{"compound": "low-density a-InGaZnO4 (ρ = 4.75 g/cm³)", "system": "Zn atom (bonded to 3 O; 3.97 Å from the defect) at an O vacancy with one H 4.1 Å away (charge +1; as H on metal; the missing O was bonded to 2 Ga and 1 Zn; the metals nearest to the vacant site are Zn at 2.0 Å, Ga at 2.5 Å, Ga at 3.3 Å, In at 3.6 Å and In at 3.7 Å)", "method": "LAK on r²SCAN geometries", "remark": "such values missed their lab check; a learned potential made the glass; includes a lasting rearrangement of the glass", "⁶⁷Zn quadrupolar coupling constant C_Q [MHz]": 50.3}
{"compound": "amorphous HfO2 with 6.7 OH groups/nm²", "system": "N atom (in C12H29N3Ta; bonded to 2 C and Ta; one of 2 alike) of the adsorbed product of the step O-H* + Ta(NtBu)(NEt2)3 → O-Ta(NtBu)(NEt2)2* + HNEt2, coverage 0.84 per nm²", "method": "r²SCAN ΔSCF on r²SCAN+rVV10 geometries", "remark": "its lab check passed, but had no case like this; one small patch, and a learned potential made the glass; the product may have lower forms", "N 1s binding energy (referenced to the vacuum level of the adsorbate-free surface, calibrated to one measured line) [eV]": 401.78}
{"compound": "NH(ads) → H(ads) + N(ads) on Rh(211) at 9.4 nm⁻² NH precoverage", "system": "1.07 nm² cell", "method": "rev-vdW-DF2", "remark": "this method missed its lab check on clean surfaces' barriers", "activation barrier relative to the adsorbed reactant [eV]": 0.78, "coverage-induced shift of the transition-state energy from its clean-surface value, both relative to the gas phase [eV]": 1.06}
{"compound": "β-trisilicon tetranitride", "space_group": "P6_3/m", "system": "Mg dopant on a Si site neighboring a P dopant on a Si site, charge 0, spin 1/2, about C1 symmetry, nucleus: P with 4 N at 1.57 to 1.69 Å, part of the defect, 3.56 Å from the atom with the most spin", "method": "hybrid DFT (HSE06)", "net spin within the atom's Voronoi cell [electrons]": 0.001, "d-projected spin magnetization within the atom's PAW sphere [electrons]": 0.001}
{"compound": "titanium monosilicide (TiSi)", "space_group": "Pnma", "system": "freestanding 2.93-nm-thick (100)-oriented thin film, 36 atomic layers, both faces Ti-terminated and cut 0.86 Å above the next Si layer, 300 K, current along [001]", "method": "PBEsol on rescaled r²SCAN geometries", "remark": "not checked against measurements", "G_ball/W [G₀/nm]": 7.26, "ballistic Landauer conductance per cross-sectional area G/A [×10¹⁵ S/m²]": 0.193, "area-normalized ballistic conductance relative to bulk": 0.786, "σ/σ_bulk in the constant relaxation time approximation with τ = τ_bulk": 0.499}
{"compound": "α-cristobalite SiO2(101) slab bearing 4.9 single silanols (≡Si-OH) per square nanometer of surface", "system": "band of the antisymmetric C-H stretch of CH3 bonded to N (the higher in wavenumber of 2 such; 6 modes per cell) at the reacting site after the step La-O-H* + Hf(NMe2)4 → La-O-Hf(NMe2)3* + HNMe2 (earlier: LaCp3 binds at O-H and loses Cp as CpH, then H2O replaces the grafted group's Cp with OH, releasing CpH (twice)), 1.6 nm² cell", "method": "DFT (PBEsol)", "remark": "not checked against measurements; another conformer than in r2SCAN+rVV10; other bonds also changed, which the equation doesn't show; the product may have lower forms", "per-cell infrared absorption intensity for light polarized normal to the surface [km/mol]": 15}
{"compound": "clean β-Ga2O3(010) surface", "system": "C atom (in C2H5Zn; bonded to 3 H and C) of reacted ZnEt2 (split into C2H5Zn (on Ga and O) and C2H5 (on Ga)), coverage 0.73 per nm²", "method": "PBEsol ΔSCF on r²SCAN+rVV10 geometries", "remark": "its lab check passed, but had no case like this; the surface is metastable, as it has a lower form; other products may be lower", "C 1s binding energy (referenced to the vacuum level of the adsorbate-free surface, calibrated to one measured line) [eV]": 290.55}
{"compound": "YAG (Y3Al5O12)", "space_group": "Ia-3d", "system": "Ce on Y's site", "method": "DD-RSH-CAM", "remark": "this charge state isn't settled", "shortest Ce–O separation, defect charge -3 [Å]": 2.43, "Ce dopant offset from the lattice site at q = -3 [Å]": 0.02}
{"compound": "corundum (aluminium oxide)", "system": "C dopant on an O site neighboring H at an interstitial site, net spin 1 μB at charge 0 and 0 μB at charge -1", "method": "r²SCAN + one-dimensional multiphonon theory with HSE06 coupling", "remark": "other routes probably dominate; depends on where the coupling is taken; such values missed their lab check badly, and real capture can be far faster", "direct multiphonon hole capture cross-section at 300 K, charge state -1 [cm²]": 3.1e-17}
{"compound": "substitutional fluorine impurity (F_O) in an amorphous oxide of In and Zn in the atomic ratio 1:5", "system": "at an O site originally bonded to Zn at 1.96 Å, Zn at 1.98 Å, Zn at 2.00 Å, In at 2.23 Å", "method": "hybrid DFT (HSE06)", "remark": "a learned potential made the glass; not checked against measurements; one site in one model", "Fermi level, counted upwards from the conduction band minimum, at which the ion takes two electrons and parts into a neutral O vacancy and a distant ion (charge +1) [eV]": 0.96}
{"compound": "Ga vacancy with added 2 H near the interface of SiO2 on the polar faces of GaN", "system": "3.3 Å into the GaN from interface 1, the Ga face, (0001), of GaN against SiO2", "method": "DFT (r2SCAN)", "remark": "one site in one model; the same calculation in HSE06 missed its lab check", "Fermi level position above the GaN VBM where the stable charge state changes between 0 and -1 [eV]": 0.44}
{"compound": "the aqueous equilibrium [Hg(C2H3N3)(H2O)5]²⁺ + C2H3N3 ⇌ [Hg(C2H3N3)2(H2O)3]²⁺ + 2 H2O", "system": "ligand, in any protonation state: 1,2,4-triazole", "method": "DLPNO-CCSD(T)/CBS//B3LYP-D4 plus ωB97M-V/SMD solvation with no outer waters", "remark": "the same calculation in ωB97M-V/SMD missed its lab check; the method's mean absolute error on like measurements is 9.5 log units; a structure keeps a stray imaginary mode", "log K for binding at 25 °C": 8.7}
{"compound": "clean Ge(001)-(2×1) surface, εxx = εyy = −3.0%", "system": "neutral In atom on Ge's site, 1.20 nm² cell", "method": "HSE06-D3(BJ)//r²SCAN+rVV10", "remark": "r2SCAN+rVV10 missed its lab check", "E_seg, 9th → 1st (outermost) layer (negative if favorable) [eV]": -1.13, "E_seg(9→2), negative = favourable [eV]": -0.38, "layer-9-to-layer-3 segregation energy, inter-row position, negative values favour segregation [eV]": -0.40, "layer-9-to-layer-4 segregation energy, inter-row position, negative values favour segregation [eV]": -0.23, "layer-9-to-layer-4 segregation energy, beneath-dimer-row position, negative values favour segregation [eV]": -0.04, "energy of the atom in the sixth layer relative to the ninth layer [eV]": -0.06}
{"compound": "unsupported 6-cation-layer ZrO2 (001) slab cleaved from the monoclinic P21/c phase", "system": "2×1 cell, bare, doped with 1 Be for Zr and 1 O vacancy per 54 Å² cell, dopants in the outermost cation layer", "method": "r²SCAN+rVV10", "remark": "not checked against measurements; the k-mesh can miss a band edge", "ionization energy (IE) on the side nearer the dopant atoms [eV]": 7.74, "ionization energy (IE) on the side opposite the dopants [eV]": 8.03, "electron affinity Eea of the film face nearer the dopant atoms [eV]": 3.53, "electron affinity (EA) at the face farther from the dopants [eV]": 3.82, "calculated energy gap (counting any surface states) [eV]": 4.2}
{"compound": "anatase TiO2(001) fluorinated with 4.7 terminal F nm⁻²", "system": "1.28 nm² cell", "method": "HSE06//r²SCAN+rVV10", "valence band edge of the top half of the slab, referenced to the vacuum level [eV]": -9.75, "lowest unoccupied eigenvalue of the upper half of the slab, aligned to the vacuum level [eV]": -5.72}
{"compound": "carborundum (SiC)", "space_group": "F-43m", "system": "in biaxial tension in (100), equal strains in the plane, free along its normal", "method": "DFT (r2SCAN)", "separation of the silicon–carbon neighbours most extended by the load when biaxially strained by 10% [Å]": 1.973, "separation of the silicon–carbon neighbours most extended by the load when biaxially strained by 12% [Å]": 1.991, "separation of the silicon–carbon neighbours most extended by the load when biaxially strained by 14% [Å]": 2.010, "separation of the silicon–carbon neighbours most extended by the load when biaxially strained by 16% [Å]": 2.030, "separation of the silicon–carbon neighbours most extended by the load when biaxially strained by 18% [Å]": 2.051, "separation of the silicon–carbon neighbours most extended by the load when biaxially strained by 20% [Å]": 2.070}